At the transition-state theory on optB88-vdW//r2SCAN+rVV10 level, the reaction Ru(dmbd)(CO)3 → C9H9O3Ru* + H* (by C-H scission, on the surface's metal atoms; Ru(dmbd)(CO)3 = tricarbonyl(2,3-dimethylbutadiene)ruthenium) on (110)-oriented Mo with a (2×1) superstructure of O in threefold hollows (one O per two surface Mo atoms) (10 Pa gas pressure, 1.12 nm² cell) (remark: r2SCAN+rVV10 missed its lab check on sticking probabilities; with estimated vibrations) shows a log10 kr (reverse reaction, kr in s⁻¹) at 250 °C of 8.7 and a lg of the reactive collision probability at the surface at 250 °C of -6.7.
At the transition-state theory on HSE06-D3(BJ)//r2SCAN+rVV10 level, the reaction [C2H5O]* + Mo(NtBu)2(NMe2)2 → NMe2* + [C2H5O]Mo(NtBu)2(NMe2) (Mo(NtBu)2(NMe2)2 = bis(tert-butylimido)bis(dimethylamido)molybdenum) at a full inhibitor layer of ethanol (bound by EtOH + OH* → C2H5O* + H2O; 5.4 per nm²), less one molecule per cell, on amorphous Al2O3 with 7.2 OH per nm² (1.11 nm² cell, gas at 10 Pa) (remark: not checked against measurements; from a constrained structure, not a true saddle; in the adsorbed product the ligand only bridges to the surface; one patch of a glass that a learned potential made; the constraint may raise the top; the slab has a lower form; with estimated vibrations) shows a log10 kr (reverse reaction, kr in s⁻¹) at 250 °C of 7.1.
At the transition-state theory on optB88-vdW//r2SCAN+rVV10 level, the reaction Ru(dmpd)2 → C14H21Ru* + H* (by C-H scission; Ru(dmpd)2 = bis(2,4-dimethylpentadienyl)ruthenium) at a full inhibitor layer of bis(dimethylamino)dimethylsilane (bound by SiMe2(NMe2)2 → SiC6H17N2* + ½ H2; 1.9 per nm²), less one molecule per cell, on bare Ru(0001) (1.57 nm² cell, gas at 10 Pa) (remark: not checked against measurements; a higher saddle may lie on the way; a spectator ligand has slipped on or left its metal; an unconfirmed saddle; the inhibitors move aside, over an unknown barrier; with estimated vibrations) shows a log10 kr (reverse reaction, kr in s⁻¹) at 250 °C of 10.3 and a lg of the reactive collision probability at the surface at 250 °C of -0.1.
According to transition-state theory on r2SCAN+rVV10, the reaction CoCp2 → C10H9Co* + H* (by C-H scission; CoCp2 = bis(cyclopentadienyl)cobalt) at a full inhibitor layer of aniline (bound by aniline → C6H6N* + ½ H2; 2.0 per nm²) on clean Co(0001) surface (10 Pa gas pressure, 1.47 nm² cell) (remark: not checked against measurements; an unconfirmed saddle; its electronic state is in doubt; the inhibitors move aside, over an unknown barrier; with estimated vibrations) has a log10 kr (reverse reaction, kr in s⁻¹) at 250 °C of -1.2.
At the transition-state theory on optB88-vdW//r2SCAN+rVV10 level, the reaction O-H* + MoO2Br2 → O-MoO2Br* + HBr on hydroxylated m-ZrO2(-111) with 4.5 bridging OH/nm² (10 Pa gas pressure, 1.33 nm² cell) (remark: r2SCAN+rVV10 missed its lab check on sticking probabilities; with estimated vibrations) shows a log10 kr (reverse reaction, kr in s⁻¹) at 250 °C of 10.0 and a lg of the reactive collision probability at the surface at 250 °C of 0.0.
According to transition-state theory on rev-vdW-DF2//r2SCAN+rVV10, the reaction [C5H7O2]* + Mo(C6H6)2 → [C5H7O2]Mo(C6H6)* + C6H6 at a full inhibitor layer of acetylacetone (enol) (bound by Hacac → C5H7O2* + ½ H2; 3.4 per nm²), less one molecule per cell, on clean (100) surface of TiN (10 Pa gas pressure, 1.78 nm² cell) (remark: not checked against measurements; from a constrained structure, not a true saddle; the top may be a constrained point on the way into the layer; with estimated vibrations) has a log10 kr (reverse reaction, kr in s⁻¹) at 250 °C of 3.7.
According to transition-state theory on r2SCAN+rVV10, the reaction Si(nPr)(OMe)3 → C6H15O3Si* + H* (by C-H scission; Si(nPr)(OMe)3 = trimethoxy(propyl)silane) on clean W(110) surface (10 Pa gas pressure, 1.13 nm² cell) (remark: this method missed its lab check on sticking probabilities; other bonds change too; with estimated vibrations) has a log10 kr (reverse reaction, kr in s⁻¹) at 250 °C of -1.8.
At the transition-state theory on optB88-vdW//r2SCAN+rVV10 level, the reaction Si-H* + RuO4 → Si-(RuO4·H)* on β-Si3N4(0001) surface terminated with 6.0 Si-H and 6.0 NH groups per nm² (10 Pa gas pressure, 1.50 nm² cell) (remark: r2SCAN+rVV10 missed its lab check on sticking probabilities) shows a log10 kr (reverse reaction, kr in s⁻¹) at 250 °C of -12.4 and a lg of the reactive collision probability at the surface at 250 °C of -1.1.
According to transition-state theory on ωB97M-V//r2SCAN+rVV10, the reaction C5H13O2Si* + H2 → C5H14O2Si + H* at a full inhibitor layer of trimethoxy(propyl)silane (bound by Si(nPr)(OMe)3 + H* → SiC5H13O2* + CH4O; 2.8 per nm²) on amorphous SiO2 with 4.1 OH per nm² (1.45 nm² cell, gas at 10 Pa) (remark: r2SCAN+rVV10 missed its lab check on layers' densities and losses; one patch of a glass that a learned potential made; the slab has a lower form) has a log10 kr (reverse reaction, kr in s⁻¹) at 250 °C of 1.9 and a lg of the reactive collision probability at the surface at 250 °C of -29.1.
At the transition-state theory on rev-vdW-DF2//r2SCAN+rVV10 level, the reaction HfCl4 → HfCl3* + Cl* at a full inhibitor layer of butanethiol (bound by BuSH → C4H9S* + ½ H2; 6.1 per nm²) on clean Cu(111) surface (10 Pa gas pressure, 1.48 nm² cell) (remark: not checked against measurements; a higher saddle may lie on the way; a product has no bond to the surface, and might desorb; an inhibitor lifts off the surface, over an unknown barrier; includes a rearrangement of the surface; the inhibitors move aside, over an unknown barrier; with estimated vibrations) shows a log10 kr (reverse reaction, kr in s⁻¹) at 250 °C of -4.5.
At the transition-state theory on r2SCAN+rVV10 level, the reaction O-H* + Hf(OtBu)4 → O-Hf(OtBu)3* + tBuOH (Hf(OtBu)4 = tetrakis(tert-butoxo)hafnium) on amorphous HfO2 with 6.7 OH per nm² (2.39 nm² cell, gas at 10 Pa) (remark: this method missed its lab check on sticking probabilities; includes a surface proton's move; one patch of a glass that a learned potential made) shows a log10 kr (reverse reaction, kr in s⁻¹) at 250 °C of 11.5.
At the transition-state theory on r2SCAN+rVV10 level, the reaction MoCl5 → MoCl4* + Cl* at a full inhibitor layer of aniline (bound by aniline → C6H6N* + H*; 4.5 per nm²), less one molecule per cell, on bare C54-TiSi2(001) (1.57 nm² cell, gas at 10 Pa) (remark: not checked against measurements; from a constrained structure, not a true saddle; the inhibitors move aside, over an unknown barrier; the slab has a lower form; with estimated vibrations) shows a log10 kr (reverse reaction, kr in s⁻¹) at 400 °C of 9.9 and a log10 of the forward rate per site in s⁻¹ at 400 °C, ignoring the reverse reaction of 4.1.
At the transition-state theory on rev-vdW-DF2//r2SCAN+rVV10 level, the reaction [C4H9S]* + MoCl5 → Cl* + [C4H9S]MoCl4 at a full inhibitor layer of butanethiol (bound by BuSH + OH* → C4H9S* + H2O; 5.7 per nm²), less one molecule per cell, on (0001) surface of wurtzite CoO bearing 5.7 bridging OH groups per square nanometre, representing cobalt native oxide (10 Pa gas pressure, 1.40 nm² cell) (remark: not checked against measurements; from a constrained structure, not a true saddle; in the adsorbed product the ligand only bridges to the surface; its electronic state is in doubt; other bonds change too; the top may be a constrained point on the way into the layer; this method nearly closes the oxide's gap; with estimated vibrations) shows a log10 kr (reverse reaction, kr in s⁻¹) at 400 °C of 2.0.